Calculated properties

DLPNO-CCSD(T)/CBS//B3LYP-D4 plus ωB97M-V/SMD solvation predicts that the aqueous oxidation of the Si-Si bond of Si(SiH3)(OH)2-SiH3 (a cluster model of silicon) by Cl2 (3 further explicit waters, etchant at 1 mol/L, one-step oxidation) (remark: this method missed its lab check) has an activation free energy at 25 °C (largest rise from the reactants or any earlier minimum) of 70.3 kJ/mol and a log10 of the reaction rate per bond in 1/s from the Eyring equation at 25 °C with 1 M etchant of 0.5.
DLPNO-CCSD(T)/CBS//B3LYP-D4 plus ωB97M-V/SMD solvation gives Si–Si bond breaking by F⁻ attack on Si(SiH3)F2-SiH3 in water (cluster model for Si) (extra explicit waters: 2, etchant: 1 M, mechanism: associative) (remark: this method missed its lab check) an activation free energy at 25 °C (largest rise from the reactants or any earlier minimum) of 62.6 kJ/mol and a log10 of the reaction rate per bond in 1/s from the Eyring equation at 25 °C with 1 M etchant of 1.8.
ωB97M-V/SMD//B3LYP-D4 predicts that the aqueous oxidation of the Si-H bond of SiH2(CH3)-H (a cluster model of hydrogen-rich SiC or SiCO) by peracetic acid (3 additional H2O treated explicitly, etchant at 1 mol dm⁻³, oxidation in one elementary step as an alternative to the lowest route found) (remark: this method missed its lab check) has an activation free energy at 25 °C (largest rise from the reactants or any earlier minimum) of 144.9 kJ/mol.
LC-ωPBE-D3(BJ)/SMD//B3LYP-D4 gives the reaction SiF3-SiH2F + HF2⁻ (Si-Si cleavage, aqueous, Si cluster model) (3 extra explicit H2O, [etchant] = 1 M, associative alternative to the lowest pathway found) (remark: this method missed its lab check) an activation free energy at 25 °C (largest rise from the reactants or any earlier minimum) of 81.2 kJ/mol.
ωB97M-V/SMD//B3LYP-D4 gives F⁻ attack on a SiH2(GeH3)-OH cluster representing SiGe with Si–O bond rupture in aqueous medium (extra explicit waters: 3, etchant: 1 M, mechanism: associative) (remark: this method missed its lab check; rough, as its top isn't a saddle) an activation free energy at 25 °C (largest rise from the reactants or any earlier minimum) of 82.8 kJ/mol, a log10 of the reaction rate per bond in 1/s from the Eyring equation at 25 °C with 1 M etchant of -1.7 and a decimal logarithm of the second-order Eyring rate coefficient per bond in dm³ mol⁻¹ s⁻¹ at 25 °C and infinite dilution of -1.7.
ωB97M-V/C-PCM//B3LYP-D4 predicts that Ti–O bond cleavage in Ti(OH)F2-OTi(OH)3 (a cluster model of TiO2) by HCl in aqueous solution (microsolvated by 3 additional waters, etchant at 1 mol L⁻¹ with its components already associated, alternative to the lowest-energy path found, new group first adds to the metal) (remark: this method missed its lab check; the metal has fewer neighbors than in many solids, so may react far more easily than its film; the metal may hold too few waters; ωB97M-V's barriers on metals are below measured ones; forms with a further bridge, which can be much lower, were left out) has an activation free energy at 25 °C (largest rise from the reactants or any earlier minimum) of 59.5 kJ/mol.
ωB97M-V/SMD//B3LYP-D4 predicts that the aqueous oxidation of the Si-Si bond of Si(OH)-Si at a corner of a ten-atom cage cut from silicon and capped with H, as on a (111) face (a cluster model of silicon) by peracetic acid with HF (3 additional explicit water molecules, 1 M preassociated etchant, stepwise oxidation) (remark: this method missed its lab check) has an activation free energy at 25 °C (largest rise from the reactants or any earlier minimum) of 88.1 kJ/mol and a log10 of the reaction rate per bond in 1/s from the Eyring equation at 25 °C with the preassociated etchant complex at 1 M of -2.6.
DLPNO-CCSD(T)/CBS//B3LYP-D4 plus ωB97M-V/SMD solvation gives Si-O bond breaking by F⁻ in the water-solvated Si(CH3)(OH)2-OSiH3 cluster model of a low-dielectric-constant organosilicate (1 additional explicit water molecule(s), etchant 1 mol/L, associative pathway) (remark: this method missed its lab check; with so few waters the barrier may be far off) an activation free energy at 25 °C (largest rise from the reactants or any earlier minimum) of 36.7 kJ/mol and a log10 of the reaction rate per bond in 1/s from the Eyring equation at 25 °C with 1 M etchant of 6.4.
ωB97M-V/SMD//B3LYP-D4 predicts that Si(NH2)(OH)2-NHSiH3 + HO2⁻ (O-O intact) in aqueous solution, Si-N bond cleavage (silicon nitride cluster model) (3 extra explicit H2O, [etchant] = 1 M, associative alternative to the lowest pathway found) (remark: this method missed its lab check; ωB97M-V's Si-N barriers are far below those from measured etch rates) has an activation free energy at 25 °C (largest rise from the reactants or any earlier minimum) of 48.8 kJ/mol.
LC-ωPBE-D3(BJ)/SMD//B3LYP-D4 gives the splitting of the Si–N linkage of Si(NH2)F2-N(SiH3)2 (a molecular model of silicon nitride) by a pair of HF molecules in aqueous media (1 M pre-complexed etchant, +3 explicit H2O, associative route) (remark: this method missed its lab check; rough, as its top isn't a saddle; ωB97M-V's Si-N barriers are far below those from measured etch rates) an activation free energy at 25 °C (largest rise from the reactants or any earlier minimum) of 39.7 kJ/mol and a log10 of the reaction rate per bond in 1/s from the Eyring equation at 25 °C with the preassociated etchant complex at 1 M of 5.8.
r²SCAN-D4/SMD//B3LYP-D4 predicts that Si-Ge bond oxidation in an aqueous medium with H2O2 as the oxidizing agent (SiGe represented by a Si(OH)2F-GeH3 cluster) (3 additional explicit water molecules, 1 M etchant, stepwise oxidation) (remark: this method missed its lab check; ωB97M-V's barriers for Ge and SiGe are far above those from measured etch rates) has an activation free energy at 25 °C (largest rise from the reactants or any earlier minimum) of 40.1 kJ/mol and a log10 of the reaction rate per bond in 1/s from the Eyring equation at 25 °C with 1 M etchant of 5.8.
r²SCAN-D4/SMD//B3LYP-D4 predicts that the Ge wet-etch step modeled by Ge-Ge cleavage of the Ge(GeH3)(OH)2-GeH3 cluster with F⁻(aq) (plus 6 explicit H2O, etchant conc. 1 M, proceeding directly with no adduct on a path other than the lowest found) (remark: this method missed its lab check; ωB97M-V's barriers for Ge and SiGe are far above those from measured etch rates) has an activation free energy at 25 °C (largest rise from the reactants or any earlier minimum) of 102.2 kJ/mol.